Calculated properties

Within r²SCAN+rVV10, the (100) surface of SrZnSb2 [Pnma] (ending in half a plane of Sr over Sb and, on the other side, ending in half a plane of Sr over 2 Sb) is found to have a mean surface energy of 0.86 J/m² and a mean tensile surface stress averaged over directions of -0.2 N/m.